Computed values

With GGA-PBEsol, we obtain for a single Ni adatom at an A step (with a square microfacet) of Hf(0001) a ΔE(terrace → step foot) of -0.640 eV.
Calculations on an isolated Ag adatom at the A-type step (square microfacet) of Au(111) with RPBE yield a ΔE(terrace → step foot) of -0.425 eV.
Calculations on a single Sb adatom at a triangular-microfacet step edge (B step) on the (111) face of Rh with RPBE yield a ΔE(terrace → step foot) of -0.575 eV.
With r2SCAN+rVV10, we obtain for a single Hf adatom at a close-packed step of Mo(110) (remark: the program warned about an electronic state; the slab's magnetism may be an artefact) a ΔE(terrace → step foot) of -1.068 eV.
Calculations on a single Ti adatom at a close-packed step of Nb(110) with r2SCAN+rVV10 (remark: functionals disagree on its spin; the slab's magnetism may be an artefact) yield a ΔE(terrace → step foot) of -0.902 eV.